First-principles data

K2MnCl4 (potassium manganese chloride) (P21/c); r²SCAN+U+rVV10; electrons per atom (filled shells, K 3p): 6.0; band centre from the valence band top (filled shells, K 3p): -11.77 eV; electrons per atom (filled shells, Mn 3d): 5.2; band centre from the valence band top (filled shells, Mn 3d): -2.32 eV; electrons per atom (filled shells, Cl 3p): 5.7; band centre from the valence band top (filled shells, Cl 3p): -1.74 eV
CaPSb2 (P4mm); r²SCAN+rVV10; electrons per atom (filled shells, Sb 5s): 1.7; band centre from the Fermi level (filled shells, Sb 5s): -9.22 eV; electrons per atom (filled shells, Sb 5p): 3.3; electrons per atom (filled shells, P 3p): 4.3; band centre from the Fermi level (filled shells, P 3p): -1.82 eV
SrCa2GaN (strontium calcium gallium nitride) (P4/mmm); r²SCAN+rVV10; electrons per atom (filled shells, Ga 4s): 1.7; band centre from the Fermi level (filled shells, Ga 4s): -5.60 eV; electrons per atom (filled shells, Ga 4p): 3.1; band centre from the Fermi level (filled shells, Ga 4p): -0.85 eV; electrons per atom (filled shells, N 2p): 4.9; band centre from the Fermi level (filled shells, N 2p): -1.54 eV
CoNb2O6 (cobalt niobium oxide) (C2/m); r²SCAN+U; electrons per atom (filled shells, Co 3d): 7.1; band centre from the valence band top (filled shells, Co 3d): -2.47 eV; electrons per atom (filled shells, Nb 4d): 2.5; band centre from the valence band top (filled shells, Nb 4d): -4.62 eV; electrons per atom (filled shells, O 2p): 4.9; band centre from the valence band top (filled shells, O 2p): -3.35 eV
GaGeIr2Mn2Ti2 (P-4m2); r2SCAN meta-GGA; electrons per atom (filled shells, Ti 3d): 2.9; band centre from the Fermi level (filled shells, Ti 3d): -2.60 eV; electrons per atom (filled shells, Mn 3d): 5.7; band centre from the Fermi level (filled shells, Mn 3d): -3.00 eV; electrons per atom (filled shells, Ir 5d): 8.0; band centre from the Fermi level (filled shells, Ir 5d): -3.71 eV
CsO12Se2V3 (P63); r2SCAN meta-GGA; electrons per atom (filled shells, O 2p): 4.8; band centre from the valence band top (filled shells, O 2p): -2.55 eV
La2Pd3Si5 (lanthanum palladium silicide) (Ibam); r2SCAN meta-GGA; electrons per atom (filled shells, Si 3p): 2.7; band centre from the Fermi level (filled shells, Si 3p): -3.70 eV
intermetallic Sc2Co3Ga5 (Ibam); r2SCAN meta-GGA; electrons per atom (filled shells, Ga 4p): 2.4; band centre from the Fermi level (filled shells, Ga 4p): -3.43 eV